Calculated properties

Task: estimate the r2SCAN+U+rVV10 result for Fe2O13N4 (space group C2).
Answer: maximum atomic magnetic moment μ_max 3.68 μ_B, magnetisation μ0M 0.00 T and energy by which FM order is favored over the best competing order -21 meV per magnetic atom

Task: estimate the DFT (r2SCAN) result for Ni27Bi15S16 (space group Pm).
Answer: maximum atomic magnetic moment μ_max 1.08 μ_B, magnetisation μ0M 0.00 T, spin polarization ratio at the Fermi energy (absolute value) 0.00 % and energy by which FM order is favored over the best competing order -6 meV per magnetic atom